Simulation summary

PBEsol on r2SCAN+rVV10 geometries run on Sc_Al–V_N pair at the 180° domain wall lying in the (10-10) plane of wurtzite AlN, IDB* zigzag inversion boundary, net charge +1 on the defect, crystal coordinates (0.333, 0.667, 0) and (0.667, 0.333, 0) in the non-polar parent cell, defect density on the wall 1 per 93 Å², wall moving as a whole flat front (remark: not checked against measurements) finished: barrier to domain-wall motion in the defect-free reference, same wall area = 2.868 eV
LAK on r2SCAN geometries run on Ga₂O₃ (amorphous), Ga atom (bonded to 4 O; 3.99 Å from the defect) at interstitial H (charge +1; as a hydroxyl; nearest metals Ga at 2.3 Å, Ga at 2.4 Å, Ga at 2.4 Å, Ga at 2.8 Å and Ga at 3.0 Å) (remark: such values missed their lab check; a learned potential made the glass) finished: ⁷¹Ga C_Q = -17.3 MHz
HSE06 on r2SCAN geometries run on amorphous gallium-zinc oxide (1:5 Ga:Zn), O atom (bonded to 4 Zn at 1.91 to 2.02 Å) (the higher in coupling of 2 such), quenched structure 2, no defects (remark: such values missed their lab check; a learned potential made the glass) finished: ¹⁷O quadrupole coupling C_Q (eQV_zz/h) = -1.65 MHz
optB88-vdW//r2SCAN+rVV10 run on amorphous SiO₂ with 4.1 OH/nm², reaction O-H* + RuO4 → O-RuO3(OH)* at a full inhibitor layer of HCOOH (bound by HCOOH + OH* → CHO2* + H2O; 4.1 per nm²), less one molecule per cell,, 1.45 nm² of surface per supercell (remark: not checked against measurements; one patch of a glass that a learned potential made; the slab has a lower form) finished: transition-state energy referenced to the reactants at infinite separation = 1.01 eV, ΔE‡ (from the adsorbed state) = 1.76 eV, inhibitor-induced shift in transition-state energy (inhibited minus uninhibited surface, each at its best site) = 0.48 eV, reaction energy from the separated reactants to the adsorbed products = 0.84 eV
r2SCAN ΔSCF on r2SCAN+rVV10 geometries run on bare TiN(100), C atom (bonded to O and 2 C, and to Ti of the surface) of intact adsorbed acetone, coverage 0.86 per nm² (remark: not checked against measurements) finished: core-level C 1s binding-energy shift (relative to C bonded to O and 2 C in gaseous acetone, after adding the adsorbate-free surface's work function) = -6.27 eV, initial-state part of the C 1s shift (relative to C bonded to O and 2 C in gaseous acetone, after adding the adsorbate-free surface's work function) = -2.64 eV, final-state (screening) part of the C 1s shift (relative to C bonded to O and 2 C in gaseous acetone, after adding the adsorbate-free surface's work function) = -3.63 eV
r2SCAN+rVV10 run on orthorhombic (Pca2_1) Hf₀.₅Zr₀.₅O₂(111) ferroelectric capacitor with Ru(0001) electrodes at zero bias, 6 cation planes thick, ordered alloy, hcp Ru strained to fit the film, abrupt single-domain model, polarization counted from cubic fluorite, with Y in place of all the outermost cations and 1/2 O removed for each outermost cation at its top interface, polarized toward the top interface (remark: not checked against measurements) finished: zero-field surface-normal polarization of the local structure at mid-thickness (cubic fluorite taken as P = 0) = 35.8 μC/cm2, D at the film center = 36.7 μC/cm2, out-of-plane strain ε_zz in the middle of the film (vs. bulk at the same in-plane lattice constants) = 0.2 %, average out-of-plane polar cation–anion displacement in the bulk = 0.17 angstrom
r2SCAN run on amorphous In-Ga-Zn-O (In:Ga:Zn = 1:4:1), Ga atom (bonded to 4 O; 3.73 Å from the defect) at interstitial H (charge -1; as a hydroxyl; nearest metals Ga at 2.4 Å, Zn at 2.5 Å, Zn at 2.5 Å, Ga at 2.8 Å and In at 3.0 Å) (remark: such values missed their lab check; a learned potential made the glass; it may ionize in a larger cell; metals trap two of the electrons, and in HSE06 such forms are almost never as stable as charge +1; the sign means little, as η is near 1) finished: ⁷¹Ga C_Q = 15.1 MHz, EFG asymmetry parameter η = 0.90
r2SCAN molecular dynamics run on bare MgO(100) slab, recoil ejection of O from the surface, individual trajectory of oxygen recoiling perpendicularly outward from the very top of the slab, initial kinetic energy 11.16 eV, 5 O–Mg bonds to the surface, 0 K, 1.41 nm² cell finished: force on O at 49.08 fs (positive back toward the surface) = 0.67 eV/Å, force on O at 60.08 fs (positive back toward the surface) = 0.58 eV/Å
PBEsol ΔSCF on r2SCAN+rVV10 geometries run on Si(100)-(2×1) slab with one OH at the same end of every dimer in a row and one H at the opposite end, C atom (in C12H33HfN4; bonded to 3 H and C; C-C 1.51 Å) of reacted Hf(NEtMe)4 (turned into C12H33HfN4 (with H from the slab, on O)), areal coverage of 0.42 per square nanometer (remark: its lab check passed, but had no case like this; other products may be lower) finished: C 1s core ionization energy (relative to the vacuum level of the surface with no adsorbate, calibrated using one experimental peak) = 289.66 eV
r2SCAN-D4//ωB97X-D3(BJ) run on gas-phase dissociative ionization e⁻ + AlMeBr → AlBr⁺ + CH3 + 2 e⁻ (remark: not checked against measurements) finished: 0 K thermochemical threshold energy = 10.41 eV
HISS run on one extra H2O molecule (intact or dissociated into two OH groups) in amorphous In-Ga-Zn-O (In:Ga:Zn = 3:1:2), at a site beside a void where it rests at charge 0 as two hydroxyls, with O bonded to Zn at 1.90 Å, Zn at 1.96 Å, and O bonded to Zn at 1.93 Å, Zn at 2.04 Å, Zn at 2.13 Å (remark: a learned potential made the glass; not checked against measurements, and a related check on crystals missed; one site in one model; includes a lasting rearrangement of the glass) finished: total energy of the two-hydroxyl configuration minus that of the molecular configuration = -1.42 eV
r2SCAN run on Ta at the coincidence-lattice interface between Cu(111) and Si-terminated 3C-SiC(111), optimal segregation site, A = 0.72 nm² per solute, coincidence lattice of 13:9 surface meshes, azimuthal rotation 13.9°, SiC strained by -1.4% and -1.4% (remark: an idealized interface, with no sites tried inside the SiC) finished: smallest Ta-C spacing around the Ta solute = 2.53 angstrom, smallest Ta-Cu spacing around the Ta solute = 2.56 angstrom, smallest Ta-Si spacing around the Ta solute = 2.66 angstrom, QTAIM charge of the Ta solute = 1.18 e, atomic magnetic moment of the Ta solute, Hirshfeld partitioning = 0.00 μ_B, Voronoi cell volume of the Ta solute = 12.9 Å3
HSE06 ΔSCF on r2SCAN geometries run on monoclinic zirconium(IV) oxide (No. 14), palladium dopant on a zirconium site (PdZr), charge 0, atom: O with 1 Pd at 1.96 Å and 2 Zr at 2.09 to 2.12 Å, 2.0 Å from the defect (remark: such values missed their lab check) finished: O 1s binding energy shift with respect to the corresponding site in the pristine bulk = 0.55 eV, O 1s core-level shift with respect to the site-averaged pristine bulk value = 0.30 eV
transition-state theory on r2SCAN+rVV10 run on H-Ge(100) surface (2×1, 1 H on each dimer atom), etch step (*Ge)2(*GeH)GeH + MeOH(g) → (*Ge)2(*GeH)Ge(OCH3) + H2(g) (MeOH replacing H), simulation box with 1.28 nm² in-plane area (remark: this method missed its lab check on barriers) finished: decadic logarithm of the barrier-crossing frequency per vacant site in s⁻¹ from the gas at 1 Torr and 25 °C = -19.6, decadic logarithm of the barrier-crossing frequency per vacant site in s⁻¹ from the gas at 1 Torr and 250 °C = -10.4, decadic logarithm of the barrier-crossing frequency per vacant site in s⁻¹ from the gas at 1 Torr and 600 °C = -5.3, log₁₀[k(25 °C)/s⁻¹] for reaction from the adsorbed complex = -14.5, log₁₀[k(250 °C)/s⁻¹] for reaction from the adsorbed complex = -3.5, log₁₀[k(600 °C)/s⁻¹] for reaction from the adsorbed complex = 2.4
r2SCAN + Boltzmann transport with a constant relaxation time run on orthorhombic ZrNiH₃ (No. 63), after r2SCAN structural relaxation, unit cell with a < c < b (remark: this method missed its lab check on Hall coefficients for a constant mean free path; a component's sign depends on the scattering that is assumed) finished: ordinary low-field Hall coefficient R_H for B ∥ a at 295 K (negative for electrons) = 0.062 ×10⁻¹⁰ m³/C, ordinary low-field Hall coefficient R_H for B ∥ b at 295 K (negative for electrons) = -0.184 ×10⁻¹⁰ m³/C, low-field ordinary Hall coeff. (295 K, B ∥ c, n-type negative) = 1.80 ×10⁻¹⁰ m³/C, ordinary R_H at 295 K (low-field limit, directional average, negative if electron-like) = 0.559 ×10⁻¹⁰ m³/C
PBE0-D3(BJ) on r2SCAN+rVV10 geometries run on OSG network (SiCOH) of composition Si₃₂C₁₆O₄₈H₃₂ whose bridging units are 25% CH₂, reaction Si-O + HF → Si-F + H-O of one molecule with one Si-O bond, scission of one 1.62 Å bond chosen for its low-lying transition state, with 3 O and 1 C around the attacked silicon and 2 Si subtending 127° at the leaving oxygen (remark: not checked against measurements; the glass is a bond-switching model) finished: pre-reactive complex energy relative to the separated reactants (free molecule and empty glass) = -0.52 eV